{"formula": "amorphous Ga-Zn-O with Ga:Zn = 1:5", "case": "O atom (neighbours Zn at 1.88 Å (which has 4 O), Zn at 1.95 Å (4 O), Zn at 1.97 Å (4 O), Zn at 2.34 Å (5 O)), defect-free, quenched sample 2, 1 eV broadening, energy scale calibrated to ZnO's measured peak", "xc": "r2SCAN with a full core hole", "remark": "not checked against measurements; a learned potential made the glass", "O K-edge absorption cross section at the 1st of 3 peaks [Mb]": 1.10, "maximum cross-section σ_max of O K-edge absorption peak 2 of 3 [Mb]": 0.93, "O K-edge absorption cross section at the 3rd of 3 peaks [Mb]": 0.43}
{"formula": "amorphous In-Ga-O with In:Ga = 1:5", "case": "Ga atom (bonded to 4 O; 3.41 Å from the defect) (the higher in coupling of 2 such) at an O vacancy with two H 4.0 and 5.8 Å away (charge +2; as one H on metal and a hydroxyl; the missing O was bonded to 3 Ga; the metals nearest to the vacant site are Ga at 2.1 Å, Ga at 2.2 Å, Ga at 2.6 Å, Ga at 2.8 Å and Ga at 3.0 Å)", "xc": "LAK on r2SCAN geometries", "remark": "such values missed their lab check; a learned potential made the glass; includes a lasting rearrangement of the glass", "⁷¹Ga quadrupolar coupling constant C_Q [MHz]": -14.8}
{"formula": "the gas-phase ion-pair formation e⁻ + Co(CO)(NO)(PMe3) → Co(CO)(NO)⁻ + PMe3⁺ + e⁻", "xc": "r2SCAN-D4//ωB97X-D3(BJ)", "remark": "not checked against measurements", "thermochemical threshold E_th(0 K) [eV]": 7.91}
{"formula": "CH4 adsorbed on bare GaP(110)", "case": "coverage 0.80 per nm², intact", "xc": "r2SCAN+rVV10", "substrate deformation energy E_def,sub [eV]": 0.00, "E(adsorbate in adsorbed geometry) − E(relaxed free adsorbate) [eV]": 0.01, "adsorbate-slab interaction energy, excluding deformation energies [eV]": -0.21, "nonlocal correlation contribution to the adsorption energy (dispersion) [eV]": -0.11, "adsorption ΔZPE [eV]": 0.02, "highest adsorbate harmonic frequency [1/cm]": 3153}
{"formula": "bare 4H-SiC(11-20)", "case": "Cl atom (in BCl2; bonded to B) of reacted BCl3 (split into BCl2 (on C and Si) and Cl (on Si)), coverage 0.93 per nm²", "xc": "r2SCAN on r2SCAN+rVV10 geometries", "remark": "other products may be lower; less sure, as electrons probably drifted into a level that the hole pulls down", "QTAIM charge of Cl in the presence of the core hole, including the hole's charge [e]": 0.00, "number of electrons gained by the adsorbate on core-hole formation from Bader analysis, which overestimates the charge transfer": 0.36}
{"formula": "aqueous-phase hydrolysis of the Al-N linkage by water in the Al(OH)2(H2O)-NH2 cluster representing AlN", "case": "3 further explicit waters, in pure water, hydrolysis", "xc": "PBE0-D3(BJ)/SMD//B3LYP-D4", "remark": "this method missed its lab check; the metal has fewer neighbors than in many solids, so may react far more easily than its film; the metal may hold too few waters; ωB97M-V's barriers on metals are below measured ones", "ΔG‡(25 °C, largest rise from reactants or any earlier minimum) [kJ mol⁻¹]": 31.9, "lg(k/s⁻¹) per bond from Eyring theory in pure H2O at 25 °C": 7.2}
{"formula": "elementary step Co(CO)3(NO)* → Co(CO)3* + NO* on CoAl(110) (Al/Co termination) precovered with 4.4 CH3 per nm²", "case": "0.91 nm² cell", "xc": "harmonic transition-state theory on optB88-vdW//rev-vdW-DF2", "remark": "the same calculation in rev-vdW-DF2 missed its lab check on clean surfaces' barriers; the layer rearranges into a higher form than its reference, and a lower one may exist; the barrier may be too high, as the path starts above the reactants' lowest state; the saddle has no imaginary mode on a rigid slab; may be too fast, as any rise to the separated fragments isn't counted", "log₁₀ of the forward rate constant k_f (s⁻¹) at 200 °C": 5.3, "log₁₀ of the forward rate constant k_f (s⁻¹) at 300 °C": 6.6, "log₁₀ of the forward rate constant k_f (s⁻¹) at 400 °C": 7.6}
{"formula": "m-zirconium oxide", "case": "Ni incorporated on the Zr sublattice (NiZr), charge -2, spin 1, about C1 symmetry, nucleus: O with 3 Zr at 2.11 to 2.21 Å and 1 Ni at 2.21 Å, 2.21 Å from the atom with the most spin", "xc": "HSE06", "oxygen-17 hyperfine interaction tensor eigenvalue closest to zero [MHz]": -12.2, "¹⁷O principal hyperfine coupling constant (middle by magnitude) [MHz]": -12.2, "largest-magnitude principal value of the ¹⁷O hyperfine tensor [MHz]": -21.0, "core spin-polarisation contribution to A_iso(¹⁷O) [MHz]": 1.61}
{"formula": "oxygen interstitial near the heterointerface of an amorphous Al2O3 film on amorphous In3GaZn2O8", "case": "1.3 Å into the amorphous Al2O3 from interface 1, bonded to 2 O at charge +2, bonded to 3 Al at charge -2", "xc": "HSE06", "remark": "one site in one model; the defect moves or rebonds away from this site; its depth differs with its charge", "net spin magnetic moment in charge state -2 [μB]": 0.00, "nearest-neighbor distance of the O atom, to Al, charge state -2 [angstrom]": 1.735, "q_IAO(O), charge state -2 [e]": -0.90}
{"formula": "RuO2/o-Hf0.5Zr0.5O2/RuO2 stack in short circuit ((001)-oriented Pca2_1 film, O-terminated (100) electrodes)", "case": "8 cation planes thick, ordered alloy, rutile RuO2 strained to fit the film, abrupt single-domain model, polarization counted from cubic fluorite, with 1 O removed for each outermost cation at its top interface, polarized toward the top interface", "xc": "LDA on r2SCAN+rVV10 geometries", "remark": "not checked against measurements; an electrode reconstructed", "internal electric field along the film normal (positive along the polarization) [MV/cm]": -5.7}
{"formula": "gas-phase dissociative electron attachment e⁻ + TaO(OH)(OtBu)2 → TaO(OtBu)2 + OH⁻", "xc": "r2SCAN-D4//ωB97X-D3(BJ)", "remark": "not checked against measurements", "thermochemical threshold E_th(0 K) [eV]": 3.82}
{"formula": "(Ba, W)-codoped t-ZrO2 (P42/nmc) with dopants on 3.12% and 3.12% of cation sites, respectively", "case": "stress-free, one quasi-random Zr30BaWO64 cell", "xc": "r2SCAN+rVV10", "remark": "not checked against measurements", "direction-averaged optical permittivity": 5.08}
{"formula": "isolated system of one neutral hafnium atom and one neutral thallium atom", "case": "lowest electronic state found, head-on collision, by centre-of-mass energy", "xc": "scalar-relativistic MP2", "remark": "not checked against measurements; lacks spin-orbit coupling, which matters here", "closest-approach distance at 1 eV [angstrom]": 2.190, "closest-approach distance at 3 eV [angstrom]": 2.069, "closest-approach distance at 10 eV [angstrom]": 1.838, "closest-approach distance at 100 eV [angstrom]": 1.269}
{"formula": "monoclinic HfO2(-111) bearing 2.3 terminal OH and 2.3 bridging OH per nm² (hydroxylated)", "case": "reaction O-H* + O-SiH(NMe2)2* → (O)2SiH(NMe2)* + HNMe2 (later ligand exchange; following O-H* + SiH(NMe2)3 → O-SiH(NMe2)2* + HNMe2; the grafted Si is bonded to one O of the surface), 1.31 nm² cell", "xc": "RPBE//r2SCAN+rVV10", "remark": "r2SCAN+rVV10 missed its lab check on barriers; a higher saddle may lie on the way; other bonds change too; the by-product is still bonded", "reverse activation energy relative to the adsorbed products [eV]": 0.22}
{"formula": "diffusion of the O self-interstitial along the Σ13 (510)[001] symmetric tilt grain boundary in rock-salt MgO", "case": "charge 0", "xc": "GGA-PBEsol", "remark": "the same calculation in r2SCAN missed its lab check; not relaxed in its magnetic state", "segregation energy relative to the same defect in bulk MgO (negative = favourable) [eV]": -2.03}
{"formula": "hydrogen abstraction from H2O* by hfac* yielding OH* and Hhfac* on the (100) face of iridium", "case": "Hhfac: hexafluoroacetylacetone (enol), hfac: hexafluoroacetylacetonate", "xc": "harmonic transition-state theory on optB88-vdW//rev-vdW-DF2", "remark": "the same calculation in rev-vdW-DF2 missed its lab check on barriers", "log10 of the reverse rate constant in s⁻¹ at 300 °C, per site at unit coverages": 9.3}
{"formula": "SiH(CH3)3 adsorbate on Mo(110) precovered with acetylacetonate (acac) at an areal density of 2.3 nm⁻²", "case": "1.75 nm² cell, acac: acetylacetonate", "xc": "RPBE//rev-vdW-DF2", "remark": "the same calculation in rev-vdW-DF2 missed its lab check on clean surfaces; the layer has a lower arrangement that the search missed", "adsorption energy (negative values indicate binding) [eV]": 0.31}
{"formula": "amorphous mixed oxide of indium, gallium and zinc in the atomic proportions 2:3:1", "case": "O atom (bonded to 1 In, 1 Ga and 2 Zn; 3.13 Å from the defect) at interstitial H (charge -1; as H on metal; nearest metals Zn at 1.6 Å, Zn at 1.8 Å, In at 2.6 Å, Ga at 3.1 Å and Ga at 3.4 Å)", "xc": "HSE06 on r2SCAN geometries", "remark": "such values missed their lab check; a learned potential made the glass; usually not the lowest form at this charge; includes a lasting rearrangement of the glass", "¹⁷O quadrupolar coupling constant C_Q [MHz]": 2.02}
{"formula": "amorphous mixed oxide of indium, gallium and zinc in the atomic proportions 10:1:1", "case": "O atom (bonded to 4 In; 3.50 Å from the defect) at an O vacancy (charge +2; the missing O was bonded to 3 In and 1 Zn; nearest metals In at 2.0 Å, Zn at 2.2 Å, In at 2.2 Å, In at 2.9 Å and Zn at 3.1 Å)", "xc": "HSE06 on r2SCAN geometries", "remark": "such values missed their lab check; a learned potential made the glass; includes a lasting rearrangement of the glass", "¹⁷O quadrupolar coupling constant C_Q [MHz]": 1.95}
{"formula": "amorphous Ta2O5 with a surface OH density of 4.7 nm⁻²", "case": "etch step *Ta + *OH + HF(g) + HF(g) → *Ta-F + HF(g) + H2O(g) (HF turning OH into H2O, with a second HF as the proton's relay), at a site with one Ta that starts bonded to O at 1.88, O at 1.89, O at 1.90, O at 1.91 and O at 2.05 Å, 1.27 nm² cell", "xc": "r2SCAN+rVV10", "remark": "one patch of a glass that a learned potential made; the surface is metastable, as it has a lower form", "vacuum-referenced energy of the slab's highest occupied state after reaction and desorption of any volatile product [eV]": -7.05, "lowest unoccupied orbital energy ε_LUMO of the slab relative to E_vac (post-step, any volatile product removed) [eV]": -3.33, "change in outward dipole moment per cell after the reaction step and removal of any gaseous product, relative to the surface before the step [e Å]": -0.29}
{"formula": "hydroxylated rutile SnO2(110), with 4.7 terminal OH and 4.7 bridging OH per nm²", "case": "ordered monolayer of the aminosilane C14H16F17NSi (O-H* + R-SiMe2(NMe2) → O-SiMe2R* + HNMe2, R = 1H,1H,2H,2H-perfluorodecyl), 2.33 molecules per nm², 1 per cell", "xc": "BEEF-vdW on rev-vdW-DF2 geometries", "remark": "not checked against measurements; sensitive to the slab's thickness", "reaction energy per molecule relative to the uncoated surface and gas-phase molecules (negative = favorable) [eV]": -1.37}
{"formula": "tantalum disilicide", "sg": "P6222, No. 180", "case": "C bound to the Ta vacancy, C next to 4 Si", "xc": "r²SCAN", "C Bader charge [e]": -2.55, "QTAIM atomic basin volume of C [Å³]": 14.2}
{"formula": "aqueous [Mn(C6H5O7)(H2O)3] complex", "case": "octahedral, quintet, ligand bound by 1 alcohol O and 2 carboxyl O, protonated at carboxyl O; ligand, in any protonation state: citrate", "xc": "B3LYP-D4/C-PCM with no outer waters", "Mn–ligand alcohol O bond length [angstrom]": 1.823, "length of the shortest bond between Mn and a carboxyl O of the ligand [angstrom]": 1.937, "d_max(Mn–O_carboxyl) [angstrom]": 2.136, "min. Mn–water bond length [angstrom]": 2.021, "maximum Mn–O distance to coordinated water [angstrom]": 2.226}
{"formula": "wurtzite CdSe (P63mc) with Al on 2.78% of the Cd sites (4.9×10²⁰ cm⁻³)", "case": "periodic array of neutral dopants, at the undoped r2SCAN+rVV10 lattice, no spin-orbit coupling", "xc": "r²SCAN", "remark": "the same calculation in HSE06 missed its lab check", "calculated doping-induced band gap change between the host-like band edges [eV]": -0.023}
{"formula": "the reaction Ni(CH2CHCH2)(Cp)* → Ni(cyclo[CCHCHCHCH])(CH2CHCH2)* + H* on Al/Ni-terminated NiAl(110) precovered with 22.4 Ni per nm²", "case": "0.94 nm² cell", "xc": "optB88-vdW//rev-vdW-DF2", "remark": "the same calculation in rev-vdW-DF2 missed its lab check on clean surfaces' barriers; the surface itself rearranges; the program warned about an electronic state; an adsorbate's ring lies on the surface, and has nearly left its metal; an adsorbed state may be short-lived; the barrier may be too high, as the path starts above the reactants' lowest state; only an estimate, as no saddle converged", "activation energy from the adsorbed reactant [eV]": 1.23}
{"formula": "amorphous In-Zn-O with In:Zn = 1:5", "case": "In atom (bonded to 4 O; to 5 O without the defect; 2.35 Å from the defect) at an O vacancy (charge +2; the missing O was bonded to 3 In and 1 Zn; nearest metals In at 2.3 Å, In at 2.4 Å, In at 2.7 Å, Zn at 2.8 Å and Zn at 3.2 Å)", "xc": "r²SCAN", "remark": "such values missed their lab check, which had only other elements; a learned potential made the glass", "¹¹⁵In C_Q [MHz]": -182, "η (EFG)": 0.39}
{"formula": "uncovered (110) face of tantalum", "case": "Si atom (in ClSi; bonded to Cl, and to 4 Ta of the surface) of reacted SiHCl3 (split into ClSi (on Ta), H (on Ta) and 2 × Cl (on Ta)), coverage 0.81 per nm²", "xc": "r2SCAN on r2SCAN+rVV10 geometries", "remark": "other products may be lower", "ground-state Bader charge of Si [e]": 0.06, "QTAIM charge of Si in the presence of the core hole, including the hole's charge [e]": -0.44, "number of electrons gained by the adsorbate on core-hole formation from Bader analysis, which overestimates the charge transfer": 1.27}
{"formula": "bare wurtzite ZnO(10-10)", "case": "ordered monolayer of the carboxylic acid C13H23F3O2 (R-COOH → RCOO* + H*, R = 12,12,12-trifluorododecyl, H* on a surface anion), 2.39 molecules per nm², 2 per cell", "xc": "rev-vdW-DF2", "number of gauche dihedrals in the tail chains [per cell]": 0, "average number of molecule–surface bonds [per molecule]": 2, "mean bonding distance between oxygen in the molecule and zinc in the surface [angstrom]": 2.01}
{"formula": "Pbcn-phase Hf0.5Zr0.5O2 with Sr and Ta substituting 3.12% and 6.25% of the cations, respectively", "case": "stress-free, one quasi-random Zr15Hf14Ta2SrO64 cell", "xc": "HSE06 on r2SCAN+rVV10 geometries", "remark": "not checked against measurements", "calculated band gap E_g (counting any defect levels) [eV]": 5.8}
{"formula": "fluorine-terminated silicon (110) with one Si-F bond per top-layer atom", "case": "etch step (*Si)(*SiF)2SiF + F2(g) → (*Si)(*SiF)SiF2 + *SiF2 (F2 breaking the Si-Si chain bond), 1.25 nm² cell", "xc": "HSE06-D3(BJ)//r2SCAN+rVV10 with a ωB97M-V cluster correction", "remark": "r2SCAN+rVV10 missed its lab check on barriers; a lower path may exist; for an etchant aimed at that atom, though a free one may go elsewhere; the molecule's second half may instead land elsewhere or escape", "activation energy of the reverse reaction [eV]": 7.39}
{"formula": "tellurium-doped AlP (F-43m) with a dopant concentration of 7.6×10²⁰ atoms/cm³ (3.12% of the phosphorus replaced)", "case": "periodic array of neutral dopants, at the undoped r2SCAN lattice, no spin-orbit coupling", "xc": "LAK on r2SCAN geometries", "remark": "not checked against measurements", "Fermi energy referenced to the CBM (RBA, dopant-free host, same electron density) [eV]": 0.324, "Fermi-level density of states N(E_F) for the same number of electrons in rigid host bands [per eV per cm³]": 4.1e+21}
{"formula": "unfunctionalized TiC(100)", "case": "ordered monolayer of the carboxylic acid C5H10O2 (R-COOH → RCOO* + ½ H2, R = butyl), 3.57 molecules per nm², 1 per cell", "xc": "BEEF-vdW on rev-vdW-DF2 geometries", "remark": "not checked against measurements", "reaction energy per molecule relative to the uncoated surface and gas-phase molecules (negative = favorable) [eV]": -1.04, "WF of the uncoated surface [eV]": 4.65}